We ran harmonic transition-state theory on r²SCAN+rVV10//rev-vdW-DF2 on the reaction HCOOH* → CHOH* + O* on Rh(211) precovered with 1.7 hfac per nm² (1.78 nm² cell, hfac: hexafluoroacetylacetonate) (remark: the same calculation in rev-vdW-DF2 missed its lab check on clean surfaces' barriers; the search may have missed a lower arrangement of the layer; any barrier to entering the layer is left out; the slab's lower magnetic state isn't used) and found that its log10 of the reactive uptake coefficient at 300 °C, excluding site blocking by the layer is -3.3.

When the reaction NH3* → NH2* + H* on Mo(110) precovered with 1.1 PhEt per nm² (1.75 nm² cell, PhEt: ethylbenzene) is calculated with harmonic transition-state theory on r²SCAN+rVV10//rev-vdW-DF2 (remark: the same calculation in rev-vdW-DF2 missed its lab check on clean surfaces' barriers; any barrier to entering the layer is left out), the log10 of the reactive uptake coefficient at 300 °C, excluding site blocking by the layer is -0.1.

We ran harmonic transition-state theory on RPBE//rev-vdW-DF2 on the reaction Si2H6* → SiH3SiH2* + H* on Ru(0001) precovered with 1.9 acac per nm² (1.59 nm² cell, acac: acetylacetonate) and found that its log10 of the reactive uptake coefficient at 300 °C, excluding site blocking by the layer is 0.0.

When the reaction Ir(MeCp)(chd)* → Ir(cyclo[C(CH2)CHCHCHCH])(chd)* + H* on Ir(111) precovered with 1.2 (MeCp) per nm² (1.61 nm² cell, chd: 1,3-cyclohexadiene) is calculated with harmonic transition-state theory on r²SCAN+rVV10//rev-vdW-DF2 (remark: the same calculation in rev-vdW-DF2 missed its lab check on clean surfaces' barriers; any barrier to entering the layer is left out; may be too fast, as any rise to the separated fragments isn't counted), the log10 of the reactive uptake coefficient at 300 °C, excluding site blocking by the layer is -0.3.

When the dissociation of adsorbed AlH2(Me-amd) into adsorbed AlH2 and adsorbed Me-amd on Al/Ir-terminated IrAl(110) (Me-amd: N,N'-dimethylacetamidinate) is calculated with harmonic transition-state theory on RPBE//rev-vdW-DF2 (remark: the barrier may be far too high, as the path may not begin at the reactant's lowest pose; DFT didn't follow the whole path), the reactive sticking coefficient at 300 °C (log10) is -2.4.

We ran harmonic transition-state theory on RPBE//rev-vdW-DF2 on the reaction AlH(CH3)2* → AlH(CH3)* + CH3* on Al-terminated θ-CuAl2(001) precovered with 6.8 CH3 per nm² (1.46 nm² cell) (remark: the saddle has no imaginary mode on a rigid slab; the surface itself rearranges; the layer rearranges into a higher form than its reference, and a lower one may exist) and found that its log10 of the reactive uptake coefficient at 300 °C, excluding site blocking by the layer is -17.3.

We ran harmonic transition-state theory on optB88-vdW//rev-vdW-DF2 on SiH3Cl* → SiH3* + Cl* on O-precovered, Si-terminated tetragonal MoSi2(112) (12.1 O/nm²) (surface cell area 1.24 nm²) (remark: the same calculation in rev-vdW-DF2 missed its lab check on clean surfaces' barriers; the layer has a lower arrangement that the search missed; the surface itself rearranges; may include a further rebuilding of the surface) and found that its log10 of the reactive uptake coefficient at 300 °C, excluding site blocking by the layer is -8.7.